DFT results

1. CaCu3Ir4O12 in Im-3, Au substituting for Cu, 1 in 6: r2SCAN+rVV10 electronic density of states near the Fermi level (within about 0.4 eV) 0.595 states/eV per atom
2. orthorhombic Nb2ZrCr in Cmmm, No. 65: PBEsol electronic density of states near the Fermi level (within about 0.4 eV) 1.191 states/eV per atom, isotropic shear modulus μ (Hill approximation) 24.62 GPa, Young's modulus E in the Hill approximation 70.16 GPa, VRH Poisson's ratio 0.425, longitudinal acoustic velocity (polycrystalline average) 4.837 km/s, polycrystalline shear wave velocity 1.748 km/s
3. monoclinic TiTaO4 in P2_1/c, No. 14: PBEsol electronic density of states near the Fermi level (within about 0.4 eV) 0.526 states/eV per atom, spin polarization ratio near the Fermi energy 35.56 %, maximum site-projected spin moment 0.419 μB
4. orthorhombic ordered Sr0.375Ca0.625 in Cmmm, No. 65, sodium on the calcium site (NaCa) (site 2 of 3), 1 of 20 replaced: r²SCAN electronic density of states near the Fermi level (within about 0.4 eV) 1.117 states/eV per atom
5. tetragonal HfIrRhSn in I-4m2, No. 119: PBEsol (remark: doubtful: the average over energy may be far from the value at the Fermi level itself, and can even change the other way) electronic density of states near the Fermi level (within about 0.4 eV) 0.495 states/eV per atom
6. HfAuIn in P-6m2, Al substituting for In, 1 in 12: r2SCAN+SOC (remark: doubtful) electronic density of states near the Fermi level (within about 0.4 eV) 0.446 states/eV per atom
7. orthorhombic Sr2Au3Sn4Ge in C222, No. 21: HISS electronic density of states near the Fermi level (within about 0.4 eV) 0.272 states/eV per atom
8. monoclinic Cu12As4PS15 in Cm, No. 8: WC electronic density of states near the Fermi level (within about 0.4 eV) 0.266 states/eV per atom
9. MnRhPt6 in I4/mmm, neutral Pt vacancy (site 1 of 2), 32-atom cell: r²SCAN electronic density of states near the Fermi level (within about 0.4 eV) 1.014 states/eV per atom, spin polarization ratio near the Fermi energy -0.22 %, total magnetization of the cell 1.178 μB, maximum site-projected spin moment 4.258 μB
10. Sr4In2N in I41/amd, B substituting for N, 1 in 4: LDA (remark: doubtful: a missing or small moment may come from starting with too little spin, or none) electronic density of states near the Fermi level (within about 0.4 eV) 0.664 states/eV per atom
11. tetragonal BaPd4BiP2 in P4/mmm, No. 123, antimony on the bismuth site (SbBi), 1 of 4 replaced: PBEsol electronic density of states near the Fermi level (within about 0.4 eV) 0.634 states/eV per atom
12. WCo2Ni in P4/mmm: PBEsol electronic density of states near the Fermi level (within about 0.4 eV) 0.838 states/eV per atom
13. trigonal TiNb5Al2C4 in P-3m1, No. 164, neutral aluminum-on-carbon antisite defect (AlC) (next to 6 Nb), cell size N_atoms = 48: r²SCAN electronic density of states near the Fermi level (within about 0.4 eV) 0.293 states/eV per atom
14. tetragonal TaIr3Al2 in P4/mmm, No. 123, neutral tantalum vacancy (VTa), cell size N_atoms = 24: optB86b-vdW electronic density of states near the Fermi level (within about 0.4 eV) 0.400 states/eV per atom
15. triclinic LaPdAuSn2 in P-1, No. 2, neutral lanthanum-on-palladium antisite defect (LaPd), cell size N_atoms = 30: r²SCAN electronic density of states near the Fermi level (within about 0.4 eV) 0.423 states/eV per atom
16. tetragonal Zr2RhPt3Si4 in P-4m2, No. 115, tungsten on the zirconium site (WZr), 1 of 8 replaced: r2SCAN+SOC electronic density of states near the Fermi level (within about 0.4 eV) 0.300 states/eV per atom
17. hexagonal Zr6IrBiSb in P-6, No. 174: SCAN electronic density of states near the Fermi level (within about 0.4 eV) 0.785 states/eV per atom
18. Hf2TaS4Se2 in P-3m1, As substituting for S (site 2 of 2), 1 in 16: r2SCAN+rVV10+SOC electronic density of states near the Fermi level (within about 0.4 eV) 0.253 states/eV per atom
19. PdCu4Sb in F-43m, neutral Sb vacancy, 24-atom cell: r²SCAN electronic density of states near the Fermi level (within about 0.4 eV) 0.387 states/eV per atom
20. trigonal TiPt4S3Se7 in P3m1, No. 156, neutral selenium-on-platinum antisite defect (SePt) (site 1 of 4), cell size N_atoms = 45: rev-vdW-DF2 (remark: doubtful: the average over energy may be far from the value at the Fermi level itself, and can even change the other way) electronic density of states near the Fermi level (within about 0.4 eV) 0.238 states/eV per atom
21. monoclinic Sr3Au9Ag2 in C2/m, No. 12, gallium on the gold site (GaAu) (8-fold site), 1 of 18 replaced: SCAN+rVV10 electronic density of states near the Fermi level (within about 0.4 eV) 0.299 states/eV per atom
22. alpha-WC, cadmium on the tungsten site (CdW), 1 of 18 replaced: PBEsol electronic density of states near the Fermi level (within about 0.4 eV) 0.226 states/eV per atom
23. NbV5MoMn in Amm2: r²SCAN electronic density of states near the Fermi level (within about 0.4 eV) 1.068 states/eV per atom, excess enthalpy over a mechanical mixture of Cmmm Nb6MoMn and Cmmm V6MoMn 31.38 meV/atom
24. tetragonal ordered Zr0.5Ti1.5Ge in I4mm, No. 107, neutral zirconium vacancy (VZr), cell size N_atoms = 30: r2SCAN+SOC electronic density of states near the Fermi level (within about 0.4 eV) 1.018 states/eV per atom
25. trigonal Hf6N2O in P-31m, No. 162, phosphorus on the nitrogen site (PN), 1 of 6 replaced: PBEsol electronic density of states near the Fermi level (within about 0.4 eV) 0.626 states/eV per atom
26. tetragonal Rh14CuAl in P4/mmm, No. 123, neutral aluminum-on-rhodium antisite defect (AlRh) (site 3 of 5), cell size N_atoms = 32: PBEsol electronic density of states near the Fermi level (within about 0.4 eV) 1.219 states/eV per atom
27. rhombohedral Ti6V7 in R-3m, No. 166: r²SCAN electronic density of states near the Fermi level (within about 0.4 eV) 1.810 states/eV per atom
28. infinite-layer CaCuO2, tellurium on the copper site (TeCu), 1 of 8 replaced: PBEsol electronic density of states near the Fermi level (within about 0.4 eV) 0.138 states/eV per atom
29. Ag8As in I4/mmm, Zn substituting for Ag (next to 11 Ag and 1 As), 1 in 24: r²SCAN electronic density of states near the Fermi level (within about 0.4 eV) 0.293 states/eV per atom
30. HfCoAl5 in P4/mmm, neutral Al vacancy (11-fold site), 28-atom cell: PBEsol electronic density of states near the Fermi level (within about 0.4 eV) 0.357 states/eV per atom
31. trigonal HfZr2PtTe8 in P3m1, No. 156, selenium on the tellurium site (SeTe) (site 3 of 8), 1 of 32 replaced: rVV10 electronic density of states near the Fermi level (within about 0.4 eV) 0.301 states/eV per atom
32. orthorhombic MnFePt2Ni4 in Pmm2, No. 25, neutral platinum-on-nickel antisite defect (PtNi) (site 1 of 4), cell size N_atoms = 32: r²SCAN electronic density of states near the Fermi level (within about 0.4 eV) 0.494 states/eV per atom, spin polarization ratio near the Fermi energy -33.97 %, total magnetization of the cell 42.4 μB, maximum site-projected spin moment 3.915 μB